Simulation summary

## the reaction CH3OH* + Cl* → CH3O* + HCl* on Ru(0001)
optB88-vdW//rev-vdW-DF2 results
remark: the same calculation in rev-vdW-DF2 missed its lab check; only an estimate, as no saddle converged
activation barrier from the separately adsorbed reactants: 1.39 eV

## clean α-Al2O3(0001) surface, surface Al atom (bonded to 6 O, and to Si of the adsorbate; 1.2 Å below the adsorbate-free surface's top heavy atom) beside reacted SiBr4 (split into Br3Si (on Al and O) and Br (on Al)), coverage 0.73 per nm²
r2SCAN+rVV10 results
remark: other products may be lower
shortest bond length Al-O: 1.81 Å
longest bond length Al-O: 1.94 Å
bond length Al-Si (to the adsorbate): 2.42 Å

## clean GaAs(001)-β2(2×4), reaction HCl(g) → Cl* + H* (dissociative adsorption) at the two atoms of one dimer (bare As and bare As), the dimer is a top one, 2.55 nm² cell
r2SCAN+rVV10 results
length of the new Cl-As bond in the product: 2.34 Å
length of the new H-As bond in the product: 1.51 Å

## CHNH(ads) → CNH(ads) + H(ads) on Si-terminated TaSi2(10-12)
harmonic transition-state theory on rev-vdW-DF2 results
remark: this method missed its lab check on barriers; the surface itself rearranges
log10 of the forward rate constant in s⁻¹ (200 °C): 3.0
log10 of the forward rate constant in s⁻¹ (300 °C): 4.9
log10 of the forward rate constant in s⁻¹ (400 °C): 6.2
log10 of the backward rate constant in s⁻¹ (300 °C, per site at unit coverages): 4.6

## Au (space group Fm-3m), Cd_Au at the (111) CTB
r2SCAN (VASP) results
remark: not checked against measurements
segregation energy (on the site nearest the fault plane, negative if bound): -0.023 eV

## a-In2O3, O atom (bonded to 3 In; 2.90 Å from the defect) at interstitial H (charge -1; as H on metal; nearest metals In at 1.9 Å, In at 2.0 Å, In at 2.8 Å, In at 2.8 Å and In at 3.3 Å)
r2SCAN results
remark: not checked against measurements; a learned potential made the glass; usually not the lowest form at this charge; without the cell's charged background, about 0.2 eV higher per unit of positive charge; with the core hole its sign may differ
initial-state O 1s binding-energy shift (relative to its element's mean in the defect-free film): -0.14 eV
initial-state O 1s binding-energy shift (relative to the same atom without the defect): 0.01 eV

## gaseous HOF, name: hypofluorous acid
ωB97X-D3(BJ) results
O-H distance: 0.971 Å
O-F distance: 1.411 Å
F-O-H angle: 99 degrees

## aqueous cleavage of the Hf-O bond of Hf(OH)3-OZr(OH)3 (a cluster model of doped or mixed HfO2) by H2O2 (keeping its O-O bond), 3 further explicit waters, etchant at 1 mol/L, a path on which the metal first binds the new group
r2SCAN-D4/SMD//B3LYP-D4 results
remark: this method missed its lab check; includes the metal's uptake of water; the metal may hold too few waters; forms with a further bridge, which can be much lower, were left out
Gibbs energy of the reactant complex relative to the separated reactants (25 °C): -43.1 kJ/mol
Gibbs energy of the first transition state relative to the separated reactants (Hf-O forms, 25 °C): -32.7 kJ/mol
Gibbs energy of the first intermediate relative to the separated reactants (with the bond whole and a new group other than water on the metal, 25 °C): -65.5 kJ/mol
Gibbs energy of the second transition state relative to the separated reactants (H transfer, 25 °C): -68.9 kJ/mol
Gibbs energy of the second intermediate relative to the separated reactants (with the bond whole and a new group other than water on the metal, 25 °C): -75.7 kJ/mol
Gibbs energy of the third transition state relative to the separated reactants (Hf-O forms and 2 H transfers, 25 °C): -71.1 kJ/mol

## conversion of [Cu(NH3)2(H2O)4]²⁺ to [Cu(NH3)3(H2O)2]²⁺ in water with uptake of one NH3 and loss of 2 H2O
PBE0-D3(BJ)/SMD//B3LYP-D4 with no outer waters results
remark: the same calculation in ωB97M-V/SMD missed its lab check; the method's mean absolute error on like measurements is 8.8 log units
log10 of the binding constant at 25 °C: 7.0

## GaN, Pt interstitial (Pt_i), net spin 0 μB at charge +2 and 1 μB at charge +1
r2SCAN results
remark: such values missed their lab check
relaxation energy (charge +2, from the geometry of charge +1): 0.80 eV
Huang Rhys factor (charge +2, from the geometry of charge +1): 40
effective phonon energy (charge +2, along the +2/+1 configuration coordinate): 17 meV
relaxation energy (charge +1, from the geometry of charge +2): 0.72 eV
Huang Rhys factor (charge +1, from the geometry of charge +2): 36
effective phonon energy (charge +1, along the +2/+1 configuration coordinate): 16 meV

## third transition state in the aqueous cleavage of the Si-Si bond of SiH(SiH3)2-SiH3 (a cluster model of silicon) by OH⁻, 3 further explicit waters, etchant at 1 mol/L, associative path; at this point: H transfer
B3LYP-D4/C-PCM results
Si-Si distance (bond to the leaving group): 4.017 Å
magnitude of the imaginary frequency: 800 cm-1

## NH3(ads) on CoSi(100) with Co/Si termination
RPBE//rev-vdW-DF2 results
remark: the same calculation in rev-vdW-DF2 missed its lab check on binding energies
harmonic free energy of adsorption at 10 Pa (200 °C): 0.41 eV
harmonic free energy of adsorption at 10 Pa (300 °C): 0.63 eV
harmonic free energy of adsorption at 10 Pa (400 °C): 0.86 eV